Calculated properties

## Hf2Si2O5N2 in the amorphous state, reaction Hf-N + H2 → Hf-H + H-N of one molecule with one Hf-N bond, at one 2.01 Å bond picked for a low transition state, with the attacked Hf bonded to 3 O and 2 N, and the leaving N to 4 Hf at angles of 96°, 103° and 151° to the bond, with the molecule beside it, before it reacts
r2SCAN+rVV10 results
remark: a learned potential made the glass
Hf–N distance (attacked atom to leaving atom): 2.01 angstrom
Hf–H distance (attacked atom to the molecule's attacking atom): 2.75 angstrom
H···H distance (attacking atom of the molecule to transferred atom): 0.76 angstrom
leaving N–transferred H separation: 2.61 angstrom